First-principles data

Q: What does SevenNet-l3i5 (machine-learned potential) give for Y2BiTe (R-3m, rhombohedral)?
A: The elastic constant C44 is 39.55 GPa, the Poisson's ratio (Hill average) is 0.322, the longitudinal speed of sound in a polycrystal is 3.428 km/s, the transverse speed of sound in a polycrystal is 1.755 km/s and the elastic Debye temperature is 186.5 K.

Q: What does LDA give for Ca3AlO (Pm-3m, cubic) (+1% uniaxial strain along [110]) (remark: doubtful: the k-mesh, or the interpolation on it, may be too coarse; without LO-TO splitting)?
A: The highest zone-center phonon is 319 cm⁻¹.

Q: What does r2SCAN give for discandium carbide (Sc2C) (P-3m1, trigonal) (+1% biaxial strain in the (0001) plane)?
A: The lowest optical phonon at the zone centre (negative if imaginary) is 201.0 cm⁻¹.

Q: What does PBEsol give for SrPdO3 (P6_322, hexagonal)?
A: The static dielectric constant is 10.8.

Task: estimate the PBEsol result for GaBr2I (P63/mmc) (remark: doubtful).
Answer: static dielectric constant 15.2

Task: estimate the HSE06 result for Cs2RbInF4 (P2/m, monoclinic) (remark: without LO-TO splitting).
Answer: highest zone-center phonon 222 cm⁻¹

Task: estimate the PBEsol+DMFT result for LaNi2In (R-3m, rhombohedral).
Answer: calculated band gap 0.00 eV

Task: estimate the SOGGA11 result for Mo4ZnGaC2 (P-6m2).
Answer: volume 13.5 Å³ per atom

Q: What does EAM (force field) give for TaMo8 (I4/mmm, tetragonal) (+2.25% shear strain between [001] and [100])?
A: The lowest optical phonon at the zone centre (negative if imaginary) is 112.2 cm⁻¹.

Task: estimate the HSE06 result for Cs2TlVSe4 (I-42m, tetragonal) (-1.5% uniaxial strain along [110]).
Answer: calculated smallest direct gap 2.579 eV

Q: What does r²SCAN+rVV10+SOC give for La4Ti3O12 (R-3, rhombohedral) (+2.4% biaxial strain in the (11-20) plane, other dimensions held)?
A: The energy relative to the unstrained cell is 15.84 meV/atom and the mean in-plane stress, positive in tension is 8.127 GPa.

Task: estimate the PET-MAD-S 1.6 (machine-learned potential) result for Mo2W5 (R-3m, rhombohedral).
Answer: volume 15.9 Å³ per atom